{"formula": "interstitial H in non-crystalline Sn-Zn oxide of metal ratio Sn:Zn = 1:1", "case": "155-atom model no. 4, EF = E_CBM, chemical potential from ½H₂", "xc": "DD-PBE0", "remark": "a learned potential made the glass; not checked against measurements", "lowest defect formation energy over all sites, charge state +1 [eV]": -0.99, "ΔEf(q = -1) at the lowest-energy site, with q = -1 limited to the hydride [eV]": 0.51, "formation energy E_f at the most favorable site for OH with two neighboring trapped electrons at charge -1 [eV]": -0.70}
{"formula": "amorphous SnO₂ containing an H_i defect", "case": "156-atom model no. 3, EF = E_CBM, chemical potential from ½H₂", "xc": "HSE06 hybrid DFT", "remark": "a learned potential made the glass; not checked against measurements; includes a lasting rearrangement of the glass", "formation energy E_f at the most favorable site for OH with two neighboring trapped electrons at charge -1 [eV]": -0.01}
{"formula": "interstitial H in non-crystalline In-Ti oxide of metal ratio In:Ti = 5:1", "case": "155-atom model no. 3, EF = E_CBM, chemical potential from ½H₂", "xc": "DD-PBE0", "remark": "a learned potential made the glass; not checked against measurements", "lowest defect formation energy over all sites, charge state +1 [eV]": -0.76, "ΔEf(q = -1) at the lowest-energy site, with q = -1 limited to the hydride [eV]": 0.49, "formation energy E_f at the most favorable site for OH with two neighboring trapped electrons at charge -1 [eV]": -0.35}
{"formula": "amorphous indium tin zinc oxide (In:Sn:Zn = 1:1:1 in atomic ratio) with interstitial hydrogen", "case": "150-atom model no. 1, EF = E_CBM, chemical potential from ½H₂", "xc": "HSE06 hybrid DFT", "remark": "a learned potential made the glass; not checked against measurements", "lowest defect formation energy over all sites, charge state +1 [eV]": -1.67, "ΔEf(q = -1) at the lowest-energy site, with q = -1 limited to the hydride [eV]": 1.12}